PBE run on ordered Ga0.75Al0.25As(11-20) surface (P3m1, trigonal), 10.1 Å thick finished: surface energy per unit area = 0.52 J m⁻²
PBE run on YScIn2N4 (Cm, monoclinic) (remark: doubtful) finished: low-frequency dielectric constant = 51.3
r²SCAN run on Pt3PdGeSi3 (Pm), neutral Si vacancy (next to 2 Pd, 4 Pt and 2 Si), 32-atom cell, from the pure elements finished: E_form = 0.89 eV
MACE-MPA-0 (machine-learned potential) run on ZnSiN2 (P3m1, trigonal) finished: C44 = 63.25 GPa, Hill-averaged Poisson ratio = 0.276, speed of sound (longitudinal, polycrystalline) = 7.784 km s⁻¹, isotropic aggregate VS = 4.331 km s⁻¹, elastic Debye temperature θD = 648.5 K